Computed values

| Compound | Case | Method | Remark | Result |
|---|---|---|---|---|
| Si-terminated bare CoSi2(111) surface (outermost trilayer Si-Co-Si) | surface Si atom (bonded to 3 Co, and to N of the adsorbate; level with the adsorbate-free surface's top heavy atom) beside intact adsorbed NMe3, coverage 0.91 × 10¹⁴ cm⁻² | PBEsol ΔSCF on r2SCAN+rVV10 geometries | its lab check passed, but had no case like this | Si 2p3/2 core-electron binding energy (CEBE) from EF on a scale anchored to one measured line 99.56 eV; ΔBE(Si 2p3/2) vs. the substrate peak -0.02 eV |
| dried a-SiO2 slab with a free OH coverage of 1.4 nm⁻² and strained Si exposed at the surface | Si atom (in Cl3Si; bonded to 3 Cl, and to O of the surface) of reacted SiHCl3 (split into Cl3Si (on O) and H (on Si)), coverage 0.69 × 10¹⁴ cm⁻² | r2SCAN ΔSCF on r2SCAN+rVV10 geometries | its lab check passed, but had no case like this; one small patch, and a learned potential made the glass; the surface is metastable, as it has a lower form; other products may be lower | Si 2p3/2 core ionization energy (relative to the vacuum level of the surface with no adsorbate, calibrated using one experimental peak) 109.32 eV; ΔBE(Si 2p3/2) vs. the substrate peak 0.51 eV; initial-state contribution to the Si 2p3/2 core-level shift relative to the substrate peak 0.72 eV; final-state contribution to the Si 2p3/2 core-level shift relative to the substrate peak -0.21 eV |
| clean β-Si3N4(0001) slab | surface Si atom (bonded to 3 N; level with the adsorbate-free surface's top heavy atom) beside adsorbed atomic O, coverage 0.67 × 10¹⁴ cm⁻² | HSE06 ΔSCF on r2SCAN+rVV10 geometries | its lab check passed, but had no case like this; the surface is metastable, as it has a lower form; a bond of the surface opens | Si 2p3/2 core ionization energy (relative to the vacuum level of the surface with no adsorbate, calibrated using one experimental peak) 106.89 eV; ΔBE(Si 2p3/2) vs. the substrate peak 0.08 eV |
| adsorbate-free Si(100) with buckled Si-Si dimers in a p(2×2) arrangement | Si atom (bonded to 3 Cl and Si, and to Si of the surface) of intact adsorbed Si2Cl6, coverage 0.85 × 10¹⁴ cm⁻² | PBEsol ΔSCF on r2SCAN+rVV10 geometries | its lab check passed, but had no case like this; at best metastable, as a reacted form is lower | Si 2p3/2 core ionization energy (relative to the vacuum level of the surface with no adsorbate, calibrated using one experimental peak) 106.64 eV; ΔBE(Si 2p3/2) vs. the substrate peak 2.30 eV |
| adsorbate-free W (110) facet | Si atom (in C6H15O3Si; bonded to 3 O, and to W of the surface) of reacted Si(OEt)4 (split into C6H15O3Si (on W) and C2H5O (on W)), coverage 0.88 × 10¹⁴ cm⁻² | r2SCAN ΔSCF on r2SCAN+rVV10 geometries | its lab check passed, but had no case like this; other products may be lower | Si 2p3/2 core-electron binding energy (CEBE) from EF on a scale anchored to one measured line 101.07 eV |
| amorphous Si2N2O with 1.7 NH2, 3.4 OH and 3.4 NH per nm² | surface Si atom (bonded to O and 2 N, and to O of the adsorbate; 2.1 Å below the adsorbate-free surface's top heavy atom) beside reacted MeCHO (turned into C2H6NO (with NH2 from the slab, on Si)), coverage 0.85 × 10¹⁴ cm⁻² | PBEsol ΔSCF on r2SCAN+rVV10 geometries | its lab check passed, but had no case like this; one small patch, and a learned potential made the glass; the surface is metastable, as it has a lower form; other products may be lower | Si 2p3/2 core ionization energy (relative to the vacuum level of the surface with no adsorbate, calibrated using one experimental peak) 107.04 eV; ΔBE(Si 2p3/2) vs. the substrate peak 0.58 eV |
| am-Al2O3 with a surface OH concentration of 7.2 per nm² | Si atom (in Br3Si; bonded to 3 Br, and to O of the surface) of reacted SiBr4 (split into Br3HOSi (with OH from the slab, with no bond to the surface) and Br (on Al)), coverage 0.90 × 10¹⁴ cm⁻² | r2SCAN ΔSCF on r2SCAN+rVV10 geometries | its lab check passed, but had no case like this; one small patch, and a learned potential made the glass; the surface is metastable, as it has a lower form; other products may be lower | Si 2p3/2 core ionization energy (relative to the vacuum level of the surface with no adsorbate, calibrated using one experimental peak) 108.15 eV |
| bare, unpassivated NiSi(010) (space group No. 62, Pnma setting, b shortest) | surface Si atom (bonded to 4 Ni and Si, and to C of the adsorbate; 0.1 Å above the adsorbate-free surface's top heavy atom) beside intact adsorbed EtCOOH, coverage 0.89 × 10¹⁴ cm⁻² | RPBE ΔSCF on r2SCAN+rVV10 geometries | its lab check passed, but had no case like this; the thin slab distorts; the surface is metastable, as it has a lower form; at best metastable, as a reacted form is lower; a bond of the surface opens | Si 2p3/2 core-electron binding energy (CEBE) from EF on a scale anchored to one measured line 99.26 eV; ΔBE(Si 2p3/2) vs. the substrate peak -0.41 eV |
| Si-terminated (0001) surface of 4H-SiC with one hydrogen atom adsorbed on each terminal Si | surface Si atom (bonded to 3 C, and to Hf of the adsorbate; 0.1 Å above the adsorbate-free surface's top heavy atom) beside the adsorbed product of the step Si-H* + HfCl4 → Si-HfCl3* + HCl, coverage 1.02 × 10¹⁴ cm⁻² | r2SCAN ΔSCF on r2SCAN+rVV10 geometries | its lab check passed, but had no case like this; the product may have lower forms | Si 2p3/2 core ionization energy (relative to the vacuum level of the surface with no adsorbate, calibrated using one experimental peak) 104.87 eV; ΔBE(Si 2p3/2) vs. the substrate peak -0.76 eV; initial-state contribution to the Si 2p3/2 core-level shift relative to the substrate peak -0.57 eV; final-state contribution to the Si 2p3/2 core-level shift relative to the substrate peak -0.19 eV |
| Ru(0001) surface with a 1/4 ML p(2×2) oxygen adlayer in hcp hollow sites | Si atom (in SiH; bonded to H, and to 3 Ru of the surface) of reacted SiH4 (split into SiH2 (on Ru) and 2 × H (on Ru)), coverage 0.99 × 10¹⁴ cm⁻² | RPBE ΔSCF on r2SCAN+rVV10 geometries | its lab check passed, but had no case like this; other products may be lower | Si 2p3/2 core-electron binding energy (CEBE) from EF on a scale anchored to one measured line 99.52 eV |
| bare amorphous InGaZnO4 | Si atom (bonded to 3 Cl, and to O of the surface) of intact adsorbed SiHCl3, coverage 0.86 per nm² | HSE06 ΔSCF on r2SCAN+rVV10 geometries | its lab check passed, but had no case like this; one small patch, and a learned potential made the glass; partly dissociated, with a bond stretched by over 18%; at best metastable, as a reacted form is lower | Si 2p3/2 core ionization energy (relative to the vacuum level of the surface with no adsorbate, calibrated using one experimental peak) 109.41 eV |
| clean TiN(100) | Si atom (bonded to 3 H and N, and to N of the surface) of intact adsorbed trisilylamine, coverage 0.86 × 10¹⁴ cm⁻² | r2SCAN ΔSCF on r2SCAN+rVV10 geometries | its lab check passed, but had no case like this; at best metastable, as a reacted form is lower | Si 2p3/2 core-electron binding energy (CEBE) from EF on a scale anchored to one measured line 101.85 eV |
| pristine C54 TiSi2(001) | surface Si atom (bonded to 3 Si and 4 Ti, and to Al of the adsorbate; 0.6 Å below the adsorbate-free surface's top heavy atom) beside intact adsorbed AlMe3, coverage 0.64 × 10¹⁴ cm⁻² | RPBE ΔSCF on r2SCAN+rVV10 geometries | its lab check passed, but had no case like this; the thin slab distorts; the surface is metastable, as it has a lower form; a bond of the surface opens | Si 2p3/2 core-electron binding energy (CEBE) from EF on a scale anchored to one measured line 99.08 eV; ΔBE(Si 2p3/2) vs. the substrate peak 0.00 eV |
| hydroxylated monoclinic HfO2(-111) surface (2.3 terminal OH/nm², 2.3 bridging OH/nm²) | Si atom (bonded to 4 F, and to 2 O of the surface) of intact adsorbed SiF4, coverage 0.76 × 10¹⁴ cm⁻² | HSE06 ΔSCF on r2SCAN+rVV10 geometries | its lab check passed, but had no case like this | Si 2p3/2 core ionization energy (relative to the vacuum level of the surface with no adsorbate, calibrated using one experimental peak) 108.50 eV |
| adsorbate-free Ir (111) facet | Si atom (in C6H14NSi; bonded to N, and to 3 Ir of the surface) of reacted SiH3(NiPr2) (split into C6H14NSi (on Ir) and 3 × H (on Ir)), coverage 0.98 × 10¹⁴ cm⁻² | RPBE ΔSCF on r2SCAN+rVV10 geometries | its lab check passed, but had no case like this; other products may be lower | Si 2p3/2 core-electron binding energy (CEBE) from EF on a scale anchored to one measured line 99.75 eV |